Simulation summary

1. FePPdPt$_{4}$ (P4/mmm): SevenNet-0 (machine-learned potential) bulk elastic modulus 201 GPa
2. Cd$_{3}$STe$_{2}$ (Imm2), (001)-plane biaxial strain: -3%: HSE06 computed E$_{g}$ 1.07 eV
3. AlCo$_{8}$Nb$_{2}$Ta (R3m), FM: r²SCAN (remark: doubtful) total magnetic moment per atom 0.85 Bohr magnetons per atom
4. Cd$_{2}$HgMg$_{3}$Se$_{6}$ (P3m1): LDA computed min. direct gap 0.736 eV
5. CoNi$_{4}$Si$_{3}$Y$_{2}$ (P-4m2): TASK mean density of states in a window of roughly ±0.2 eV centred on E$_{F}$ 0.553 states/eV per atom, degree of spin polarisation around E$_{F}$ -18.54 %, largest atomic spin magnetic moment 2.013 μB
6. La3Cu4Sn4 (I-43m): r²SCAN D$_{calc}$ 7.389 g/cm^3, mean distance to the closest neighbouring atom 2.775 Å, length of lattice vector a 8.015 Å, mean distance between the tin site and the 4 closest atoms 2.668 Å
7. Br$_{4}$CsInK$_{2}$ (I4/mmm): PBEsol computed E$_{g}$ 2.44 eV
8. C12H16ZnN2S8 (C2/m): HSE06+D3(BJ) (remark: doubtful) hole effective mass m$_{h}$* harmonically averaged over directions 2.045 m_0
9. CrMoN$_{4}$Ru$_{2}$ (P-6m2): SevenNet-l3i5 (machine-learned potential) elastic stiffness coefficient c$_{44}$ 59.53 GPa, Poisson's ratio (Voigt–Reuss–Hill average) 0.395
10. S$_{6}$SnTaTi (R3), +1.6% biaxial strain in (0001), no Poisson relaxation: r²SCAN+D3(BJ) mean distance to the closest neighbouring atom 2.426 Å, smallest first-neighbour distance of sulfur 2.402 Å, longest S bond length in the first coordination shell 2.631 Å
11. AuCo5Sn6 (P-3m1): r²SCAN total magnetic moment per atom 0.38 Bohr magnetons per atom
12. Ba$_{2}$Fe$_{2}$N$_{3}$Na (C2/c): PBEsol (remark: doubtful: the gap is so narrow that the bands may be crossed or inverted) computed min. direct gap 0.174 eV
13. C$_{8}$H$_{20}$Cl$_{4}$Se$_{2}$Sn (P2$_{1}$/c), under 0.5 GPa pressure: r²SCAN+D3(BJ) longest Se bond length in the first coordination shell 1.971 Å, volume change -3.734 %
14. Sn4ZnTe5 (I4/mmm): r²SCAN formation energy per atom -0.23 eV/atom
15. MnZn$_{12}$ (Im-3): SevenNet-l3i5 (machine-learned potential) (remark: without LO-TO splitting) ω$_{max}$(Γ) 226 cm-1
16. C$_{6}$N$_{4}$ (Pm-3m): rVV10 formation energy per atom 0.34 eV/atom